Calculated properties

We ran DFT (r2SCAN) on wurtzite AlN with O on 6.25% of the anion sites and compensating vacancies on 2.08% of the cation sites (stress-free, Al47N45O3 cell, uniform polarization reversal through the layered hexagonal structure) (remark: not checked against measurements) and found that its energy barrier to polarisation reversal, ΔE_b is 215.9 meV per formula unit and its E_reversed − E_initial (dopants fixed in place) is 0.0 meV per formula unit.
We ran r2SCAN+rVV10 on polar orthorhombic (space group No. 29, Pca2_1) HfO2 containing Mo on 12.5% of cation sites and compensating cation-site vacancies on 6.25% of cation sites (stress-free, one quasi-random Hf26Mo4O64 cell, lowest unconstrained path found for polarization reversal in 32 formula units) (remark: not checked against measurements; the path passes a structure below both polar states; the saddle is unconfirmed) and found that its energy barrier to polarisation reversal, ΔE_b is 23.5 meV per formula unit.
We ran HSE06 on r2SCAN+rVV10 geometries on wurtzite AlN with Zn on 4.17% of the cation sites and Si on 4.17% of the cation sites (stress-free, one quasi-random Al44Zn2Si2N48 cell, uniform polarization reversal through the layered hexagonal structure) (remark: not checked against measurements) and found that its energy barrier to polarisation reversal, ΔE_b is 249.7 meV per formula unit.
When Pca2₁ ZrO2 with La on 6.25% and Ta on 6.25% of the cation sites (stress-free, one quasi-random Zr28La2Ta2O64 cell, uniform polarization reversal with oxygen crossing the cation planes, through Pbcm) is calculated with DFT (r2SCAN) (remark: not checked against measurements), the energy barrier to polarisation reversal, ΔE_b is 130.3 meV per formula unit, the E_reversed − E_initial (dopants fixed in place) is 0.0 meV per formula unit and the P_s along c (ΔP/2) is 68.9 μC/cm².
When GaN (wurtzite), Sr content 25% and Sn content 25% of cation sites (stress-free, one quasi-random Ga24Sr12Sn12N48 cell, uniform polarization reversal through the layered hexagonal structure) is calculated with DFT-LDA (remark: not checked against measurements; a structure has almost no gap, so the k-mesh may be too coarse; an electronic state is unsure), the energy barrier to polarisation reversal, ΔE_b is 263.3 meV per formula unit and the E_reversed − E_initial (dopants fixed in place) is -5.8 meV per formula unit.
When yttrium-doped wurtzite GaN (16.7% of cation sites) ((0001) film at -1% biaxial strain, one quasi-random Ga40Y8N48 cell, lowest unconstrained path found for polarization reversal in 48 formula units) is calculated with DFT (PBEsol) (remark: not checked against measurements), the energy barrier to polarisation reversal, ΔE_b is 91.7 meV per formula unit.
When polar orthorhombic (Pca21) Hf0.5Zr0.5O2 with Al on 6.25% of the cation sites and compensating vacancies on 1.56% of the O sites ((001) film at -3% biaxial strain, one quasi-random Hf15Zr15Al2O63 cell, uniform polarization reversal with oxygen crossing the cation planes, through Pbcm) is calculated with DFT (PBEsol) (remark: not checked against measurements), the energy barrier to polarisation reversal, ΔE_b is 101.2 meV per formula unit, the E_reversed − E_initial (dopants fixed in place) is 13.6 meV per formula unit and the P_s along c (ΔP/2) is 70.0 μC/cm².
When polar orthorhombic (Pca2_1) Hf0.5Zr0.5O2, Al on 6.25% of cation sites, Y on 6.25% of cation sites, compensating O vacancies on 3.12% of O sites (stress-free, one quasi-random Hf14Zr14Al2Y2O62 cell, uniform polarization reversal with oxygen crossing the cation planes, through Pbcm) is calculated with DFT-LDA (remark: not checked against measurements), the energy barrier to polarisation reversal, ΔE_b is 139.9 meV per formula unit, the E_reversed − E_initial (dopants fixed in place) is 4.6 meV per formula unit and the P_s along c (ΔP/2) is 76.4 μC/cm².
When polar orthorhombic (Pca21) Hf0.5Zr0.5O2 with Ca on 3.12% of the cation sites, compensating vacancies on 1.56% of the O sites and uncompensated vacancies on 1.56% of the O sites (stress-free, one quasi-random Zr16Hf15CaO62 cell, uniform polarization reversal with oxygen crossing the cation planes, through Pbcm) is calculated with DFT (r2SCAN) (remark: not checked against measurements), the energy barrier to polarisation reversal, ΔE_b is 161.1 meV per formula unit, the E_reversed − E_initial (dopants fixed in place) is 8.9 meV per formula unit and the P_s along c (ΔP/2) is 67.7 μC/cm².
When hexagonal wurtzite GaN with a cation-site Be fraction of 8.33% and an anion-site O fraction of 8.33% (stress-free, one quasi-random Ga44Be4N44O4 cell, lowest unconstrained path found for polarization reversal in 48 formula units) is calculated with HSE06 on r2SCAN+rVV10 geometries (remark: not checked against measurements), the energy barrier to polarisation reversal, ΔE_b is 106.1 meV per formula unit.
When polar orthorhombic (Pca21) HfO2 with Mn on 3.12% of the cation sites and compensating vacancies on 1.56% of the O sites (stress-free, one quasi-random Hf31MnO63 cell, uniform polarization reversal with the polar and spacer layers swapping roles) is calculated with r2SCAN+rVV10 (remark: not checked against measurements; another path to the same state is lower), the energy barrier to polarisation reversal, ΔE_b is 101.3 meV per formula unit.
When polar orthorhombic (Pca21) Hf0.5Zr0.5O2 with Sc on 6.25% of the cation sites and compensating vacancies on 1.56% of the O sites ((001) film at -2% biaxial strain, one quasi-random Hf15Zr15Sc2O63 cell, uniform polarization reversal with the polar and spacer layers swapping roles) is calculated with r2SCAN+rVV10 (remark: not checked against measurements), the energy barrier to polarisation reversal, ΔE_b is 57.1 meV per formula unit, the E_reversed − E_initial (dopants fixed in place) is 18.5 meV per formula unit and the P_s along c (ΔP/2) is 55.6 μC/cm².
When polar orthorhombic (Pca21) ZrO2 ((001) film at -1% biaxial strain, uniform polarization reversal with oxygen crossing the cation planes, through Pbcm) is calculated with RPA@r2SCAN on r2SCAN+rVV10 geometries (remark: not checked against measurements), the energy barrier to polarisation reversal, ΔE_b is 146.4 meV per formula unit.
We ran DFT (PBEsol) on Pca2₁ HfO2 with Al on 12.5% and Nb on 12.5% of the cation sites (stress-free, one quasi-random Hf24Al4Nb4O64 cell, uniform polarization reversal with the polar and spacer layers swapping roles) (remark: not checked against measurements) and found that its energy barrier to polarisation reversal, ΔE_b is 22.6 meV per formula unit, its E_reversed − E_initial (dopants fixed in place) is 8.9 meV per formula unit and its P_s along c (ΔP/2) is 38.2 μC/cm².
We ran DFT (r2SCAN) on lanthanum-doped wurtzite Ga0.75Sc0.25N (2.08% of cation sites) (stress-free, one quasi-random Ga35Sc12LaN48 cell, lowest unconstrained path found for polarization reversal in 48 formula units) (remark: not checked against measurements) and found that its energy barrier to polarisation reversal, ΔE_b is 90.8 meV per formula unit.
When polar orthorhombic (Pca21) HfO2 with Ce on 6.25% of the cation sites ((111) film at +1% biaxial strain, one quasi-random Hf30Ce2O64 cell, lowest unconstrained path found for polarization reversal in 32 formula units) is calculated with r2SCAN+rVV10 (remark: not checked against measurements), the energy barrier to polarisation reversal, ΔE_b is 59.1 meV per formula unit.
When polar orthorhombic (Pca21) HfO2 with Ca on 3.12% of the cation sites and compensating vacancies on 1.56% of the O sites ((111) film at 0% biaxial strain, one quasi-random Hf31CaO63 cell, lowest unconstrained path found for polarization reversal in 32 formula units) is calculated with HSE06 on r2SCAN+rVV10 geometries (remark: not checked against measurements), the energy barrier to polarisation reversal, ΔE_b is 51.0 meV per formula unit.
When wurtzite Al0.67Sc0.33N with compensating vacancies on 2.08% of the cation sites and compensating vacancies on 2.08% of the N sites (stress-free, one quasi-random Al31Sc16N47 cell, uniform polarization reversal through the layered hexagonal structure) is calculated with r2SCAN+rVV10 (remark: not checked against measurements), the energy barrier to polarisation reversal, ΔE_b is 55.3 meV per formula unit and the E_reversed − E_initial (dopants fixed in place) is -4.1 meV per formula unit.
We ran HSE06 on r2SCAN+rVV10 geometries on GaN (wurtzite), Ca content 25% and Zr content 25% of cation sites (stress-free, one quasi-random Ga24Ca12Zr12N48 cell, uniform polarization reversal through the layered hexagonal structure) (remark: not checked against measurements) and found that its energy barrier to polarisation reversal, ΔE_b is 136.0 meV per formula unit.
We ran DFT-LDA on polar orthorhombic (Pca21) ZrO2 with Mn on 6.25% of the cation sites and compensating vacancies on 3.12% of the O sites (stress-free, one quasi-random Zr30Mn2O62 cell, lowest unconstrained path found for polarization reversal in 32 formula units) (remark: not checked against measurements; its saddle is one of uniform reversal) and found that its energy barrier to polarisation reversal, ΔE_b is 19.9 meV per formula unit.
When wurtzite AlN with Y on 50% of the cation sites (stress-free, one quasi-random Al24Y24N48 cell, lowest unconstrained path found for polarization reversal in 48 formula units) is calculated with DFT-LDA (remark: not checked against measurements), the energy barrier to polarisation reversal, ΔE_b is 30.8 meV per formula unit.
We ran DFT-LDA on cation–anion codoped Pca2₁ Hf0.5Zr0.5O2 (Ta on 3.12% of cation sites, N on 1.56% of anion sites) (stress-free, one quasi-random Zr16Hf15TaO63N cell, uniform polarization reversal with oxygen crossing the cation planes, through Pbcm) (remark: not checked against measurements) and found that its energy barrier to polarisation reversal, ΔE_b is 142.6 meV per formula unit, its E_reversed − E_initial (dopants fixed in place) is 3.4 meV per formula unit and its P_s along c (ΔP/2) is 66.7 μC/cm².
We ran r2SCAN+rVV10 on wurtzite GaN with Ge on 18.8% of the cation sites and compensating vacancies on 6.25% of the cation sites (stress-free, one quasi-random Ga36Ge9N48 cell, lowest unconstrained path found for polarization reversal in 48 formula units) (remark: not checked against measurements) and found that its energy barrier to polarisation reversal, ΔE_b is 94.5 meV per formula unit.
When lanthanum-doped wurtzite Al0.67Sc0.33N (8.33% of cation sites) ((0001) film at +1% biaxial strain, one quasi-random Al28Sc16La4N48 cell, lowest unconstrained path found for polarization reversal in 48 formula units) is calculated with DFT (r2SCAN) (remark: not checked against measurements), the energy barrier to polarisation reversal, ΔE_b is 55.2 meV per formula unit.
When polar orthorhombic (Pca2_1) Hf0.5Zr0.5O2, Gd on 6.25% of cation sites, Ti on 3.12% of cation sites, compensating O vacancies on 1.56% of O sites (stress-free, one quasi-random Zr15Hf14Gd2TiO63 cell, uniform polarization reversal with oxygen crossing the cation planes, through Pbcm) is calculated with DFT (r2SCAN) (remark: not checked against measurements), the energy barrier to polarisation reversal, ΔE_b is 146.2 meV per formula unit, the E_reversed − E_initial (dopants fixed in place) is 9.8 meV per formula unit and the P_s along c (ΔP/2) is 68.7 μC/cm².
We ran HSE06 on r2SCAN+rVV10 geometries on polar orthorhombic (Pca21) HfO2 with Ce on 37.5% of the cation sites (stress-free, one quasi-random Hf20Ce12O64 cell, lowest unconstrained path found for polarization reversal in 32 formula units) (remark: not checked against measurements; the polar phase is strongly distorted) and found that its energy barrier to polarisation reversal, ΔE_b is 1.2 meV per formula unit.
When polar orthorhombic (Pca21) HfO2 with Al on 6.25% of the cation sites and compensating vacancies on 1.56% of the O sites ((111) film at +2% biaxial strain, one quasi-random Hf30Al2O63 cell, uniform polarization reversal with oxygen crossing the cation planes, through Pbcm) is calculated with HSE06 on r2SCAN+rVV10 geometries (remark: not checked against measurements), the energy barrier to polarisation reversal, ΔE_b is 195.9 meV per formula unit.
When wurtzite GaN with Sc on 4.17% of the cation sites (stress-free, one quasi-random Ga46Sc2N48 cell, uniform polarization reversal through the layered hexagonal structure) is calculated with DFT (PBEsol) (remark: not checked against measurements), the energy barrier to polarisation reversal, ΔE_b is 428.9 meV per formula unit and the E_reversed − E_initial (dopants fixed in place) is 0.0 meV per formula unit.
We ran DFT-LDA on polar orthorhombic (Pca21) Hf0.5Zr0.5O2 with Ti on 6.25% of the cation sites ((111) film at +3% biaxial strain, one quasi-random Hf15Zr15Ti2O64 cell, uniform polarization reversal with the polar and spacer layers swapping roles) (remark: not checked against measurements; another path to the same state is lower) and found that its energy barrier to polarisation reversal, ΔE_b is 71.5 meV per formula unit.
When wurtzite GaN with Si on 6.25% of the cation sites and compensating vacancies on 2.08% of the cation sites (stress-free, one quasi-random Ga44Si3N48 cell, uniform polarization reversal through the layered hexagonal structure) is calculated with r2SCAN+rVV10 (remark: not checked against measurements), the energy barrier to polarisation reversal, ΔE_b is 459.8 meV per formula unit, the E_reversed − E_initial (dopants fixed in place) is -0.1 meV per formula unit and the P_s along c (ΔP/2) is 136.0 μC/cm².
When polar orthorhombic (Pca21) HfO2 with Yb on 6.25% of the cation sites and compensating vacancies on 1.56% of the O sites (stress-free, one quasi-random Hf30Yb2O63 cell, uniform polarization reversal with the polar and spacer layers swapping roles) is calculated with DFT (r2SCAN) (remark: not checked against measurements; another path to the same state is lower), the energy barrier to polarisation reversal, ΔE_b is 71.9 meV per formula unit.
When AlN (wurtzite), Ca content 25% and Si content 25% of cation sites (stress-free, one quasi-random Al24Ca12Si12N48 cell, lowest unconstrained path found for polarization reversal in 48 formula units) is calculated with r2SCAN+rVV10 (remark: not checked against measurements; the path passes a structure below both polar states), the energy barrier to polarisation reversal, ΔE_b is 27.0 meV per formula unit.